Simulation summary

baddeleyite (ZrO2), Hf substitutional on Zr neighboring a La substitutional on Zr, charge -1 by r²SCAN => q_Bader(O) for one atom 1.0 Å from the defect center -1.35 e, q_Bader(O) for one atom 2.1 Å from the defect center -1.31 e, q_Bader(O) for one atom 2.4 Å from the defect center -1.31 e, q_Bader(O) for one atom 2.5 Å from the defect center -1.30 e, q_Bader(O) for one atom 2.8 Å from the defect center -1.36 e, O Bader charge averaged over 2 atoms located 3.0 Å from the center of the defect -1.35 e
α-cristobalite SiO2(101) with 4.9 Q³ silanols/nm², O atom (in C10H10LaO3; bonded to O and C; one of 2 alike) of the adsorbed product of the step O-La(C5H5)2* + O3 → O-La(C5H5)(C5H5O3)* (earlier: LaCp3 binds at O-H and loses Cp as CpH), coverage 0.61 per nm² by r2SCAN on r2SCAN+rVV10 geometries (remark: the product may have lower forms) => Bader charge on O in the ground state -0.52 e, initial-state O 1s CLS range over like atoms (max − min) 0.25 eV
monoclinic HfO2 [P2_1/c, monoclinic], Sn substitutional on Hf neighboring the O vacancy, charge -2, on the O site with 3 Hf at 2.04 to 2.14 Å by r²SCAN (remark: the vacancy's electrons may be shared out unevenly) => q_Bader(O) for one atom 5.0 Å from the defect center -1.29 e
HfZrO4 [Pc, monoclinic], Sc substitutional on Hf neighboring the O vacancy, polar orthorhombic phase, Hf and Zr in alternate (001) planes, charge -1, on the O site with 2 Hf at 2.13 to 2.25 Å and 2 Zr at 2.13 to 2.26 Å by r²SCAN (remark: the vacancy's electrons may be shared out unevenly) => q_Bader(O) for one atom 2.0 Å from the defect center -1.36 e, O Bader charge averaged over 2 atoms located 2.1 Å from the center of the defect -1.35 e, q_Bader(Zr) for one atom 2.7 Å from the defect center 2.42 e, q_Bader(Hf) for one atom 2.7 Å from the defect center 2.11 e, O Bader charge averaged over 2 atoms located 2.9 Å from the center of the defect -1.33 e, q_Bader(Zr) for one atom 2.9 Å from the defect center 2.31 e